Calculated properties

zinc-blende gallium monophosphide, calcium at the gallium position (Ca_{Ga}) / DD-RSH-CAM (remark: this method missed its lab check) / maximum stable charge state, q_max: 1 e / lowest thermodynamically stable charge state: -1 e
MgZn3Se4 (P-43m, #215), iron at the zinc position (Fe_{Zn}), alloy with ordered site occupancies / r2SCAN with HSE06 band edges (remark: this method missed its lab check) / maximum stable charge state, q_max: 1 e / lowest thermodynamically stable charge state: 0.00 e
Zn4SeS3 (P-43m, #215), arsenic in an interstitial position (As_{i}), alloy with ordered site occupancies / r2SCAN with HSE06 band edges (remark: a lower state may be missing; the guest may have taken a host atom's site; a further charge may be stable) / maximum stable charge state, q_max: 3 e
zinc-blende ZnSe, palladium in an interstitial position (Pd_{i}) / DD-RSH-CAM (remark: a lower state may be missing; a further charge may be stable; this method missed its lab check) / maximum stable charge state, q_max: 1 e / lowest thermodynamically stable charge state: 0.00 e
Al4Sb3As (P-43m, #215), carbon at the aluminum position (C_{Al}), alloy with ordered site occupancies / DD-RSH-CAM (remark: this method missed its lab check) / maximum stable charge state, q_max: 1 e / lowest thermodynamically stable charge state: -1 e
GaAl3P4 (P-43m, #215), zirconium at the gallium position (Zr_{Ga}), alloy with ordered site occupancies / r2SCAN with HSE06 band edges (remark: a further charge may be stable; this method missed its lab check) / maximum stable charge state, q_max: 1 e / lowest thermodynamically stable charge state: 0.00 e
orthorhombic molybdic anhydride, gold at the molybdenum position (Au_{Mo}) / DD-RSH-CAM / maximum stable charge state, q_max: 1 e
zircon-type ZrSiO4, calcium at the zirconium position (Ca_{Zr}) / r2SCAN with HSE06 band edges (remark: a further charge may be stable) / maximum stable charge state, q_max: 0.00 e / lowest thermodynamically stable charge state: -2 e
MgZnSe2 (P-4m2, #115), fluorine at the selenium position (F_{Se}), alloy with ordered site occupancies / HSE06 hybrid DFT (remark: this method missed its lab check) / maximum stable charge state, q_max: 1 e / lowest thermodynamically stable charge state: -1 e
wurtzite indium mononitride (P63mc, #186), manganese at the indium position (Mn_{In}) / r2SCAN with HSE06 band edges (remark: a further charge may be stable; this method missed its lab check) / maximum stable charge state, q_max: 2 e / lowest thermodynamically stable charge state: 1 e
alpha-gallium sesquioxide, vanadium at the gallium position / HSE06 hybrid DFT (remark: this method missed its lab check) / maximum stable charge state, q_max: 2 e
rutile GeO2 (P42/mnm), interstitial K / HSE06 hybrid DFT (remark: a lower state may be missing; this method missed its lab check) / maximum stable charge state, q_max: 1 e / lowest thermodynamically stable charge state: 0.00 e
tungstia (P21/c, #14), iridium at the tungsten position (Ir_{W}) / HSE06 hybrid DFT (remark: a charge may not be stable; a further charge may be stable) / maximum stable charge state, q_max: 3 e
tetragonal barium metatitanate (P4mm, #99), yttrium at the titanium position (Y_{Ti}) / DD-RSH-CAM (remark: the perfect host is probably unstable at 0 K; the carriers may be the host's own; a charge may not be stable; this method missed its lab check) / maximum stable charge state, q_max: 1 e
CuAu-ordered GaAlAs2 (P-4m2), I on As's site, an ordered alloy / r2SCAN with HSE06 band edges (remark: a further charge may be stable) / maximum stable charge state, q_max: 2 e / lowest thermodynamically stable charge state: 0.00 e
zinc-blende indium monoantimonide, bromine at the antimony position (Br_{Sb}) / DD-RSH-CAM (remark: this method missed its lab check) / maximum stable charge state, q_max: 2 e / lowest thermodynamically stable charge state: 0.00 e
galena (PbS) (Fm-3m), Ir on Pb's site / r2SCAN+rVV10 with HSE06 band edges (remark: a charge may not be stable; a further charge may be stable; this method missed its lab check) / maximum stable charge state, q_max: 1 e / lowest thermodynamically stable charge state: -3 e
InAlP2 (P-4m2, #115), bismuth at the phosphorus position (Bi_{P}) / r2SCAN with HSE06 band edges / maximum stable charge state, q_max: 1 e / lowest thermodynamically stable charge state: 0.00 e
Ge4SeS3 (P-1, #2), rhenium at the germanium position (Re_{Ge}), ordered alloy, Wyckoff position 2i with 2 S and 1 Se neighbors at an average distance of 2.48 Å / DD-RSH-CAM / maximum stable charge state, q_max: 1 e / lowest thermodynamically stable charge state: -1 e
rhombohedral Bi2Te3 (R-3m), In on Bi's site / DD-RSH-CAM (remark: a further charge may be stable; a charge may not be stable; this method missed its lab check) / maximum stable charge state, q_max: 0.00 e / lowest thermodynamically stable charge state: -1 e
zinc-blende GaSb (F-43m), Rh on Ga's site / r2SCAN+rVV10 with HSE06 band edges (remark: a lower state may be missing) / maximum stable charge state, q_max: 0.00 e
Al2SbAs (P-4m2), interstitial F, an ordered alloy / DD-RSH-CAM (remark: a lower state may be missing; this method missed its lab check) / maximum stable charge state, q_max: 1 e / lowest thermodynamically stable charge state: -1 e
Ge4Se3S (P-1, #2), tungsten at the germanium position (W_{Ge}), ordered alloy, Wyckoff position 2i with 1 S and 2 Se neighbors at an average distance of 2.53 Å / r2SCAN+rVV10 with HSE06 band edges / maximum stable charge state, q_max: 1 e / lowest thermodynamically stable charge state: -2 e
YAG (yttrium aluminium garnet) (Ia-3d, #230), chromium at the aluminum position (Cr_{Al}), 16a site, CN = 6 (O), d_avg = 1.92 Å / DD-RSH-CAM (remark: the carriers may be the host's own; a charge may not be stable; this method missed its lab check) / maximum stable charge state, q_max: 3 e / lowest thermodynamically stable charge state: -1 e